rhombohedral Bi₂Rh₃S₂ (R-3m, No. 166), neutral rhodium vacancy defect (Vac_Rh), 28-atom supercell | r2SCAN-L | average DOS within approximately ±0.4 eV of the Fermi level: 0.497 states/eV per atom